First-principles data

the gas-phase dissociation SiCp → Si + Cp by PBE0-D3(BJ)//ωB97X-D3(BJ) (remark: not checked against measurements) → bond dissociation energy at 0 K 3.15 eV
amorphous indium gallium zinc oxide with an atomic ratio of In:Ga:Zn = 4:1:1, In atom (neighbours O at 2.12, 2.19, 2.20, 2.28, 2.30 and 2.31 Å; nearest metal Ga at 3.13 Å; 3.01 Å from the defect) at interstitial H (charge 0; as H on metal; nearest metals In at 2.2 Å, In at 2.6 Å, Ga at 2.6 Å, In at 2.7 Å and In at 3.0 Å) by r2SCAN meta-GGA (remark: a learned potential made the glass; the structure isn't a minimum in HSE06; this method's Ga and In couplings were 30 to 70% too small in two measured radicals; the isotropic part lacks core polarization; this form is never the stable one in HSE06) → isotropic part of the ¹¹⁵In hyperfine tensor -30.4 MHz, principal ¹¹⁵In hyperfine coupling constant of least magnitude -29.9 MHz, intermediate-magnitude principal value of the ¹¹⁵In hyperfine tensor -30.5 MHz, ¹¹⁵In hyperfine interaction along the principal axis of strongest coupling -30.7 MHz
single Si vacancy at the mixed Pd/Si-terminated Pd2Si(11-21) surface (Fe2P type), lowest-energy surface reconstruction found within the (1×1) cell by r2SCAN meta-GGA (remark: this method missed its lab check on pure metals' adatoms; may depend on the cell's size; may not be converged with the cell's size; the crystal distorts easily, so it may depend on the cell) → migration energy Em for motion across [11-2] 1.87 eV, sum of formation and migration energies for diffusion across [11-2], stoichiometric composition at 300 °C 2.75 eV
dissociative ionization of gaseous W(CO)3(PH3) by electron impact to give W(CO)2(PH3) + CO⁺ + 2 e⁻ by B2GP-PLYP-D3(BJ)//ωB97X-D3(BJ) (remark: not checked against measurements) → Eth (thermochemical, 0 K) 16.46 eV